At the RPBE level, Bi diffusion along the coincidence interface of Cu(111) with Si-terminated 3C-SiC(111) (matched at 13:9 surface cells, rotated by 13.9°, SiC strained by -1.4% and -1.4%) (remark: the same calculation in r2SCAN missed its lab check; an idealized interface) shows a solute segregation energy from the preferred site in bulk copper (negative for binding) of -0.62 eV. According to LC-ωPBE-D3(BJ)/SMD//B3LYP-D4, the reaction of Si(OH)F2-OH with water, assisted by H3PO4, that cleaves its Si-O bond in aqueous solution (3 further explicit waters, etchant at 1 mol/L, associative path) (remark: this method missed its lab check; the change with temperature is unreliable) has a base-10 logarithm of the per-bond Eyring rate in s⁻¹ at 80 °C and an etchant concentration of 1 mol L⁻¹ of 5.1 and a base-10 logarithm of the per-bond Eyring rate in s⁻¹ at 160 °C and an etchant concentration of 1 mol L⁻¹ of 4.6. At the HSE06 on r2SCAN geometries level, a Ga atom (bonded to 4 O at 1.82 to 1.91 Å) in amorphous phase of In-Ga-Zn-O with 1:2:1 cation stoichiometry (defect-free, quenched sample 5) (remark: such values missed their lab check; a learned potential made the glass) shows a ⁷¹Ga quadrupole coupling constant (C_Q) of 12.3 MHz. According to r²SCAN, Os migration by the vacancy mechanism in MoSi2 (I4/mmm) (on Mo's site, paired with a vacancy of Mo) (remark: this method missed its lab check; may not be converged with the cell's size; an upper bound) has an activation energy for diffusion with a frozen-in vacancy concentration of 6.12 eV. At the harmonic transition-state theory on optB88-vdW//rev-vdW-DF2 level, N2O* → N2* + O* on Rh(111) precovered with 9.9 CO/nm² (1.01 nm² cell) (remark: the same calculation in rev-vdW-DF2 missed its lab check on clean surfaces' barriers; the saddle is mainly another motion than the bond's breaking) shows a log10(k_f/s⁻¹) at 200 °C of 3.4, a log10(k_f/s⁻¹) at 300 °C of 4.9, a log10(k_f/s⁻¹) at 400 °C of 5.9, a 300 °C reverse rate constant per site at unit coverages, log10(k/s⁻¹) of -11.3 and a base-10 logarithm of the reaction probability per incident gas molecule at 300 °C, if not blocked by the layer of -5.9. According to harmonic transition-state theory on optB88-vdW//rev-vdW-DF2, the surface reaction HCOOH_ads → CHOH_ads + O_ads on Ru(0001) with 5.9 × 10¹⁴ cm⁻² of preadsorbed O (1.02 nm² cell) (remark: the same calculation in rev-vdW-DF2 missed its lab check on clean surfaces' barriers; the barrier may be too high, as the path starts above the reactants' lowest state) has a log10(k_f/s⁻¹) at 200 °C of -0.6, a log10(k_f/s⁻¹) at 300 °C of 1.6, a log10(k_f/s⁻¹) at 400 °C of 3.1 and a 300 °C reverse rate constant per site at unit coverages, log10(k/s⁻¹) of 5.6. At the RPBE//rev-vdW-DF2 level, the reaction Ni(dmap)2* → Ni(CH3N(CH3)CH2C(CH3)O)(dmap)* + H* on Al/Ni-terminated NiAl(110) precovered with 11.0 H per nm² (1.64 nm² cell, dmap: 1-dimethylamino-2-propoxide) (remark: the saddle has no imaginary mode on a rigid slab) shows an activation energy from the adsorbed reactant of 2.01 eV and a difference in gas-referenced transition-state energy between the covered and clean surfaces (covered − clean) of 0.53 eV. At the r²SCAN level, interstitial H in amorphous In-Ga-Sn-Zn oxide (In:Ga:Sn:Zn = 2:1:1:2) (Fermi level at the conduction band minimum, against ½H2) (remark: a learned potential made the glass; not checked against measurements; some of its traps are shallow in r2SCAN, and may ionise in a larger cell) shows a site-to-site variation (standard deviation) of ΔH_f for the defect with charge -1 of 0.44 eV. At the LAK on r2SCAN geometries level, an O atom (bonded to 2 In and 1 Ga; 3.76 Å from the defect) at interstitial H (charge +1; as a hydroxyl; nearest metals Ga at 2.4 Å, Zn at 2.6 Å, Zn at 2.7 Å, In at 2.7 Å and Ga at 3.0 Å) in amorphous In-Ga-Zn oxide (In:Ga:Zn = 2:1:3) (remark: such values missed their lab check; a learned potential made the glass; the sign means little, as η is near 1) shows an oxygen-17 quadrupolar coupling C_Q of 3.27 MHz. According to LAK on r2SCAN geometries, an O atom (neighbours Zn at 1.93 Å (which has 4 O), Zn at 2.01 Å (5 O), Zn at 2.10 Å (4 O), In at 2.14 Å (5 O); 2.03 Å from the defect) at an O vacancy (charge +2; the missing O was bonded to 2 In and 2 Zn; nearest metals In at 2.4 Å, In at 2.4 Å, Zn at 2.5 Å, Zn at 2.5 Å and Zn at 2.8 Å) in indium zinc oxide (amorphous, 1 In per 2 Zn) (remark: such values missed their lab check; a learned potential made the glass; includes a lasting rearrangement of the glass) has an oxygen-17 quadrupolar coupling C_Q of 3.06 MHz and a quadrupolar asymmetry parameter η_Q of 0.80. According to HSE06 on r2SCAN+rVV10 geometries, antipolar orthorhombic (Pbca) Hf0.5Zr0.5O2 with Mg on 3.12% of the cation sites and Ta on 6.25% of the cation sites (stress-free, one quasi-random Zr15Hf14Ta2MgO64 cell) (remark: not checked against measurements) has a computed band gap (counting any defect levels) of 5.28 eV. At the r²SCAN level, an O atom (bonded to 2 In and 2 Zn; 3.07 Å from the defect) at an O vacancy holding two H (charge +2; as one H on metal and a hydroxyl; the missing O was bonded to 3 In and 1 Zn; nearest metals Zn at 1.8 Å, In at 2.2 Å, In at 2.3 Å, In at 2.8 Å and In at 3.0 Å) in indium zinc oxide (amorphous, 1 In per 1 Zn) (remark: not checked against measurements; a learned potential made the glass; without the cell's charged background, about 0.2 eV higher per unit of positive charge; with the core hole its sign may differ) shows an initial-state O 1s core-level shift (CLS) from the mean O binding energy in the defect-free film of 0.28 eV and an initial-state O 1s core-level binding energy shift relative to the same atom in the defect-free structure of -0.01 eV. At the r2SCAN with a full core hole level, an O atom (neighbours Ga at 1.91 Å (which has 4 O), Zn at 2.00 Å (4 O), Zn at 2.00 Å (4 O), Zn at 2.04 Å (4 O)) in gallium zinc oxide (amorphous, 1 Ga per 2 Zn) (defect-free, quenched sample 5, 1 eV broadening, energy scale calibrated to ZnO's measured peak) (remark: such values missed their lab check; a learned potential made the glass) shows a leading-edge position of the O K-edge XAS at σ_abs = 0.25 Mb of 532.62 eV, a centroid energy of the O K-edge absorption spectrum between 528 and 548 eV of 538.73 eV, an O K-edge NEXAFS peak position (1st of 2) of 534.5 eV and an energy of the 2nd of 2 maxima in the oxygen K-edge X-ray absorption spectrum of 537.1 eV. According to r²SCAN, an O atom (bonded to 2 In and 1 Ga; 2.61 Å from the defect) at an O vacancy (charge +2; the missing O was bonded to 2 In and 2 Ga; nearest metals Ga at 2.3 Å, In at 2.3 Å, Ga at 2.4 Å, In at 2.6 Å and Ga at 3.4 Å) in amorphous In-Ga oxide (In:Ga = 3:1) (remark: such values missed their lab check; a learned potential made the glass; includes a lasting rearrangement of the glass) has an oxygen-17 quadrupolar coupling C_Q of 6.15 MHz and a quadrupolar asymmetry parameter η_Q of 0.47. According to HSE, a near-interface V_Si at SiO2/4H-SiC(11-20) (6.8 Å into the 4H-SiC from interface 1, at a site bonded to 4 C) (remark: one site in one model) has a total spin magnetisation in charge state -3 of 1 μB, a shortest distance between C atoms on opposite sides of the vacancy, charge state -3 of 3.30 Å and a maximum Hirshfeld spin moment on a single atom (C), charge state -3 of 0.56 μB. According to GGA-PBEsol, a nearest-neighbor C_S–W_Mo pair in 2H-moly disulfide (2H polytype, at the measured lattice, charge 0, Cs symmetry, local vibrational mode: the 2nd highest of 3) has a ν_harm of 614 1/cm. According to r²SCAN, an O atom (bonded to 3 In and 1 Zn at 1.99 to 2.17 Å) in amorphous phase of In-Ga-Zn-O with 2:1:2 cation stoichiometry (defect-free, quenched sample 5) (remark: such values missed their lab check; a learned potential made the glass) has an oxygen-17 quadrupolar coupling C_Q of -1.98 MHz and a quadrupolar asymmetry parameter η_Q of 0.69. At the RPBE//r2SCAN+rVV10 level, the reaction Si2H6 → SiH3* + SiH3* (dissociative adsorption) on bare (-111) surface of monoclinic HfO2 (1.31 nm² cell) (remark: r2SCAN+rVV10 missed its lab check on barriers; a barrierless path may exist; a higher saddle may lie on the way) shows an activation barrier (largest energy increase from a minimum to a saddle) of 0.33 eV, a transition-state energy relative to the separated reactants of 0.74 eV, a back-reaction barrier, largest climb from a minimum to a saddle point of 0.77 eV and an overall ΔE‡ (greatest rise from any state to any that follows it) of 0.74 eV. According to TASK on r2SCAN geometries, Si3Ge:Zn (P-4m2, [Zn] = 7.5×10²⁰ cm⁻³, 2.08% of Si sites) (ordered alloy, periodic array of neutral dopants, site beside 2 Si and 2 Ge, at the undoped r2SCAN lattice, site symmetry mm2, no spin-orbit coupling) (remark: the same calculation in HSE06 missed its lab check; another form is close in energy, and other methods may prefer it) has a computed dopant-induced band-gap change ΔE_g between host-derived band edges of -0.172 eV. At the G0W0 from r2SCAN + r2SCAN+rVV10 relaxation energies level, Au on As's site in monoclinic As2Se3 (P21/c) (on the 4e site with 3 Se neighbours at a mean 2.43 Å) (remark: spin-orbit coupling matters here, and is left out; less sure for a partly filled d or f shell; a lower state may be missing; not converged with the cell's size; not checked against measurements) shows an acceptor level (0/-) above E_v of 0.85 eV. At the HISS level, a nearest-neighbor Se_Si–F_i pair in diamond cubic elemental silicon (Fd-3m) (net spin 0 μB at charge +1 and 1 μB at charge 0) (remark: it has rearranged away from the named sites; such values missed their lab check) shows a vertical photoionization energy for electron emission from charge state 0 of 0.07 eV, a vertical PL energy, valence band hole captured by the defect at q = 0 of 1.35 eV and a Franck-Condon photoionization energy for hole release from charge +1 of 1.38 eV. At the r2SCAN-D4/SMD//B3LYP-D4 level, Si–O bond cleavage in Si(OSiH3)2(OH)-OH (SiO2 cluster model) by HO2⁻ in aqueous solution with the anion's O–O bond left intact (3 further explicit waters, etchant at 1 mol/L, associative path) (remark: this method missed its lab check) shows a Gibbs energy change ΔG for forming the prereaction complex from the separated reactants at 25 °C of -23.9 kJ mol⁻¹, a free energy of the Si–O bond-forming transition state TS1 relative to the isolated reactants at 25 °C of 23.7 kJ mol⁻¹, a Gibbs free energy of the first intermediate (adduct) relative to the separated reactants at 25 °C of 4.1 kJ mol⁻¹, a Gibbs free energy of the second intermediate (adduct) relative to the separated reactants at 25 °C of 37.5 kJ mol⁻¹, a ΔG(TS3, Si–O cleavage) vs. separated reactants at 25 °C of 44.1 kJ mol⁻¹ and a relative Gibbs energy of the post-reaction complex (25 °C, separated reactants as zero) of -8.2 kJ mol⁻¹. According to DD-PBE0 on HSE06 geometries, a nearest-neighbor Al_Ga–Li_Ga pair in β-gallium sesquioxide (charge +1, spin 3/2, on the Ga site with 4 O at a mean 1.84 Å and the Ga site with 6 O at a mean 2.00 Å, about C1 symmetry) (remark: the ground state is unsure) has a total spin-up minus spin-down population of the Al atoms of -0.01 electrons, a total spin-up minus spin-down population of the Ga atoms of -0.05 electrons, a total spin-up minus spin-down population of the Li atoms of -0.01 electrons and a total spin-up minus spin-down population of the O atoms of 3.06 electrons. According to r2SCAN on HSE06 geometries, a nearest-neighbor F_O–Ga_Zr pair in monoclinic zirconium(IV) oxide (charge +1, spin 1/2, on the O site with 3 Zr at a mean 2.09 Å, about C1 symmetry, nucleus: Ga with 5 O at 1.90 to 2.12 Å, part of the defect, 2.12 Å from the atom with the most spin) (remark: a lower, rearranged state exists; the sign means little, as η is near 1) has a ⁶⁹Ga nuclear quadrupole coupling eQV_zz/h of 20.8 MHz. At the optB88-vdW//rev-vdW-DF2 level, AlFI2* → AlI2* + F* on the Al-terminated Ni2Al3(10-11) surface (remark: the same calculation in rev-vdW-DF2 missed its lab check) shows an activation energy from the adsorbed reactant of 0.53 eV and a transition-state energy relative to the gas-phase reactant of -2.34 eV. According to rev-vdW-DF2//r2SCAN+rVV10, the reaction Ga(CH3)3(g) → Ga(CH3)2* + CH3* (dissociative adsorption; Ga(CH3)2 goes to the N atom and CH3 to the B atom) at two bonded surface atoms (bare B and bare N) on clean GaN(10-10) surface (1.32 nm² cell) (remark: r2SCAN+rVV10 missed its lab check on barriers) has a ΔE‡ (from the adsorbed state) of 0.82 eV, a transition-state energy relative to the separated reactants of -0.34 eV and a backward reaction barrier of 0.65 eV. At the PBEsol ΔSCF on r2SCAN+rVV10 geometries level, a surface W atom (bonded to H and 10 W; level with the adsorbate-free surface's top heavy atom; one of 2 alike) beside the adsorbed product of the step H2O → OH* + H* (H2O dissociates at a bond to H) on clean (110) surface of tungsten (coverage 0.88 per nm²) (remark: its lab check passed, but had no case like this; the product may have lower forms) shows a W 4f7/2 binding energy (referenced to the Fermi level, calibrated to one measured line) of 31.19 eV and a W 4f7/2 chemical shift referenced to the substrate's own W 4f7/2 line of -0.21 eV. According to r2SCAN+rVV10 on rev-vdW-DF2 geometries, an ordered monolayer of the sulfonic acid C10H5F17O3S (R-SO3H → RSO3* + ½ H2, R = 1H,1H,2H,2H-perfluorodecyl) on (0001) face of bare cobalt (2.72 molecules per nm², 1 per cell) (remark: not checked against measurements) has an energy of reaction per attached molecule starting from the unfunctionalised substrate and the gas (negative if downhill) of -2.30 eV and a φ (uncoated substrate) of 5.11 eV. According to r2SCAN+rVV10, (111)-oriented polar orthorhombic HfO2 (space group Pca2_1) between short-circuited (0001)-oriented ruthenium electrodes (6 cation planes thick, hcp Ru strained to fit the film, abrupt single-domain model, polarization counted from cubic fluorite, with 1/2 N added for each outermost cation at its top interface, polarized away from the top interface) (remark: not checked against measurements) has a P_z(mid-film structure) − P_z(cubic fluorite) at zero field of 30.2 μC/cm2, an electric displacement field at the center of the film of 29.7 μC/cm2, an out-of-plane strain ε_zz in the middle of the film (vs. bulk at the same in-plane lattice constants) of 0.1 % and a mean out-of-plane polar shift between the cation and anion sublattices in the bulk of 0.17 Å. According to HISS, Si dangling bond back-bonded to two Si and one O near the HfSiO4/Si(001) interface (0.6 Å into the Si from interface 2, the lower (001) face of Si against HfSiO4, total charge 0, reaction: Si-Cl + H2O → Si-OH + HCl) (remark: one path at one site in one model; the molecule starts bonded to another atom; not checked against measurements) has a ΔE_rxn of 1.43 eV. According to r2SCAN+rVV10, the reaction Si-O + HBr → Si-Br + H-O of one molecule with one Si-O bond in vitreous HfSiO4 (at one 1.6 Å bond picked for a low transition state and for a low product, with the attacked Si bonded to 4 O, and the leaving O to 2 Si at an angle of 130° to the bond) (remark: this method missed its lab check on reaction energies; a learned potential made the glass; the search is unsure in glasses with a metal; the attacked bond doesn't fully break) has a ΔG_rxn (25 °C, each gas at 1 bar) of 0.13 eV, a ΔG_rxn (400 °C, each gas at 1 bar) of 0.73 eV and a ΔG_rxn (900 °C, each gas at 1 bar) of 1.50 eV. At the HSE06-D3(BJ) on r2SCAN+rVV10 geometries level, a bilayer of α-In2Se3-type In2S3 (fourfold side down) on α-In2Se3-type In2S3 (fourfold side up) sliding from AcBbA BcCaB to AcBbA CaAbC stacking (under a vertical pressure of 1 GPa, sites lettered from the bottom, anions in capitals) (remark: not checked against measurements; a layer's own planes slip at some shifts, so it may keep its form only by symmetry) shows a change in the electrostatic potential step (top vacuum minus bottom vacuum) of -55.6 mV and a switchable out-of-plane polarization P_2D (half the absolute change in dipole per area) of 0.246 pC/m.